DFT results

When HfCl4 adsorbed on a full inhibitor layer of tris(dimethylamino)(methyl)silane (bound by SiMe(NMe2)3 → SiC5H15N2* + C2H6N*; 1.3 per nm²) on bare W(110) (1.48 nm² cell, gas at 10 Pa) is calculated with transition-state theory on optB88-vdW//r²SCAN+rVV10 (remark: not checked against measurements; with estimated vibrations), the log10(equilibrium coverage) of the molecularly adsorbed species at 250 °C, as a fraction of sites and with reactions neglected is -7.9.
When the dissociation of AlBr2I into AlBr2 and I in the gas phase is calculated with CCSD(T)//ωB97X-D3(BJ) (remark: not checked against measurements), the bond dissociation energy at 0 K is 3.37 eV.
We ran ωB97X-D3(BJ) on the gas-phase oxidative addition of H2O to RhCl(PF3)2 to form RhH(OH)Cl(PF3)2 (remark: a species has a lower, rearranged form) and found that its O···H distance for the cleaved bond in the product is 2.88 Å, its residual O···H Mayer bond order in the product after cleavage of that bond is 0.02, its d(Rh–O) of the new bond in the product is 1.94 Å, its Mayer's bond order for the new rhodium-oxygen bond in the reaction product is 0.87, its d(Rh–H) of the new bond in the product is 1.51 Å and its Mayer's bond order for the new rhodium-hydrogen bond in the reaction product is 0.91.
When As at the O position (As(O)) in baddeleyite (zirconia) (charge -1, on the O site with 3 Zr at 2.05 to 2.16 Å, atom: Zr with 6 O at 2.07 to 2.35 Å and 1 As at 2.47 Å, 2.5 Å from the defect) is calculated with HSE06 ΔSCF on r²SCAN geometries (remark: such values missed their lab check, which had only other elements), the E_B(Zr 3d) − E_B(Zr 3d, perfect crystal) is -1.23 eV.
We ran optB88-vdW//rev-vdW-DF2 on C2H4 adsorbed on the Si-terminated Mo5Si3(110) surface (remark: the same calculation in rev-vdW-DF2 missed its lab check) and found that its chemisorption or physisorption energy (negative if bound) is -1.42 eV and its formation energy ΔE_f with respect to gaseous CH4 and H2 is 0.89 eV.
We ran PBE0-D3(BJ)//ωB97X-D3(BJ) on the gas-phase dissociative ionization e⁻ + IrMeF → IrF⁺ + CH3 + 2 e⁻ (remark: not checked against measurements; a ground state's spin is unsure) and found that its 0 K thermochemical limit for the reaction is 12.20 eV.
When the reaction Mo((CH3)3CN)2(N(CH3)2)2* → Mo((CH3)3CN)2(CH3NCH2)(N(CH3)2)* + H* on Mo(110) precovered with 9.1 O per nm² (slab cell with a surface area of 1.75 nm²) is calculated with RPBE//rev-vdW-DF2 (remark: the barrier may be too high, as the path starts above the reactants' lowest state; the layer rearranges into a higher form than its reference, and a lower one may exist), the transition-state energy relative to the gas-phase reactant is 2.34 eV and the transition-state energy relative to that on the clean surface, both referenced to the gas phase is 2.29 eV.
We ran PBEsol ΔSCF on HSE06 geometries on an O atom (bonded to 2 Si at 1.61 to 1.64 Å with an angle of 152°; 2.0 Å from the defect's centre; 5.5 Å into the amorphous SiO2 from the interface) at a Si dangling bond (backed by three O) with added F (charge 0; 5.6 Å into the amorphous SiO2 from the interface) in a stack of crystalline Si(001) with a nitrided SiO2 overlayer (remark: atoms' shifts narrowly missed their lab check; one small model of the interface) and found that its O 1s binding energy shift with respect to the same atom without the defect is 0.34 eV, its ΔE_B^initial(O 1s) vs. the same atom without the defect is 0.22 eV and its core-hole screening contribution to the O 1s shift with respect to the same atom in the absence of the defect is 0.12 eV.
When a vacancy of In in bixbyite In2O3 (space group Ia-3) (charge -2, spin 1/2, on the In site with 6 O at a mean 2.19 Å, about C1 symmetry, nucleus: In with 6 O at 2.15 to 2.20 Å, 2.2 Å from the atom with the most spin) is calculated with r²SCAN on HSE06 geometries (remark: this charge is never the stable one), the e²Qq/h of ¹¹⁵In is 160 MHz and the integrated spin magnetization in the atom's Voronoi volume is -0.006 electrons.
We ran ωB97M-V//ωB97X-D3(BJ) on gaseous ZrCl2Br2 (name: dibromodichlorozirconium) (remark: not checked against measurements) and found that its IP_ad is 10.45 eV, its EA_v is 1.30 eV, its adiabatic electron affinity EA_ad is 1.82 eV and its vertical detachment energy of the anion is 2.32 eV.
We ran r²SCAN on an O atom (bonded to 1 Ga and 2 Zn; 2.79 Å from the defect) at interstitial H (charge +1; as a hydroxyl; nearest metals Zn at 2.4 Å, In at 2.5 Å, Zn at 2.6 Å, In at 2.7 Å and Ga at 3.0 Å) in amorphous In-Ga-Zn-O (In:Ga:Zn = 4:2:3) (remark: not checked against measurements; a learned potential made the glass; without the cell's charged background, about 0.2 eV higher per unit of positive charge; with the core hole its sign may differ) and found that its initial-state O 1s core-level shift (CLS) from the mean O binding energy in the defect-free film is -0.16 eV and its initial-state O 1s core-level binding energy shift relative to the same atom in the defect-free structure is 0.22 eV.
We ran r²SCAN with semicore states on a Zn atom (bonded to 4 O at 1.89 to 2.08 Å) (the lower in coupling of 2 such) in amorphous In-Zn oxide (In:Zn = 1:1) (defect-free, quenched sample 2) (remark: such values missed their lab check; a learned potential made the glass) and found that its ⁶⁷Zn quadrupole coupling constant (C_Q) is -25.8 MHz.